First-principles data

## C54 TiSi₂ (113) twin boundary with Cl substituting for Si, 1.4 solute atoms per nm², with a the shortest axis and c the longest
r2SCAN results
shortest Cl-Ti distance: 2.53 Å
shortest Cl-Si distance: 2.72 Å
Bader charge of the Cl solute: -0.77 e
expansion normal to the boundary, relative to the clean one: 0.05 Å